First-principles data

splitting of Si(OSiH₃)(OH)₂–CH₃ (a cluster mimicking low-k organosilica) at the Si–C bond by H₃PO₄ under aqueous conditions, 3 further explicit waters, etchant at 1 mol/L, direct path with no adduct by ωB97M-V/C-PCM//B3LYP-D4 (remark: this method missed its lab check; a lower path may exist) => Gibbs free energy of activation ΔG‡ at 25 °C for the greatest climb from the reactants or any previously reached minimum 182.8 kJ/mol, log10 of the pseudo-first-order Eyring rate constant per bond in s⁻¹ at 25 °C and 1 mol/L etchant -19.2